Computed values

Crystal & Symmetry & Case & Theory & Remark & Result \\
\hline
Cd$_2$HgSeTe$_2$ & Imm2 & - & DFT-PBEsol & - & lowest q = 0 optical phonon frequency ν$_{opt}$ (minus sign if imaginary) 22.59 cm⁻¹ \\
Pb4SSeTe2 & R-3m, #166 & - & PET-MAD-S 1.6 (machine-learned potential) & without LO-TO splitting & highest-frequency Γ mode without LO–TO splitting 202 cm⁻¹ \\
MgS$_3$SeZn$_3$ & Amm2 & (001)-plane biaxial strain: -3% & DFT-HSE06 & - & calculated energy band gap 3.06 eV \\
AlGa$_3$P$_2$Sb$_2$ & P3m1 & - & HISS & doubtful & calculated energy band gap 0.47 eV \\
AsCoO$_4$ & C2/m & biaxially strained by +2.4% in the (100) plane, cell otherwise fixed & r²SCAN+D3(BJ) & - & lowest q = 0 optical phonon frequency ν$_{opt}$ (minus sign if imaginary) 225.1 cm⁻¹ \\
CaNb$_2$O$_6$ (calcium metaniobate) & C2/m & (001)-plane biaxial strain: +1% & HSEsol & - & calculated energy band gap 5.29 eV \\
Ta5V & Cmmm & +1.5% biaxial strain in the (010) plane & DFT-PBEsol & - & cell volume per atom 17.2 A^3/atom \\
AgCa$_2$F$_6$Li & R3 & - & DFT-PBEsol & without LO-TO splitting & highest-frequency Γ mode without LO–TO splitting 412 cm⁻¹ \\
PtCoO2 & R-3m & -1.2% biaxial strain in the (0001) plane & DFT-HSE06 & - & cell volume per atom 10.0 A^3/atom \\
In$_2$N$_4$SnZn & Pmm2 & - & PET-OMat-S (machine-learned potential) & - & bulk elastic modulus 119 GPa \\
CuGe$_2$HfPd & I$\bar{4}$m2 & - & PET-OMat-S (machine-learned potential) & - & ΔH$_f$ -0.35 eV/atom \\
ScZrSnC & P-6m2 & - & DFT-PBEsol & - & cell volume per atom 17.6 A^3/atom \\